{"formula": "Cl6 In2 Rb1 Ti1", "sg": "R3", "xc": "HSE12s", "calculated energy band gap [eV]": 0.00}
{"formula": "Fe1 Ga4 Mn4 Ni4 Ru3", "sg": "P-43m", "case": "+1.5% uniaxial strain along [111]", "xc": "CHGNet 0.3.0 (machine-learned potential)", "ΔE vs. the undeformed cell [meV atom⁻¹]": 0.523, "uniaxial tensile stress (negative in compression) [GPa]": 1.574}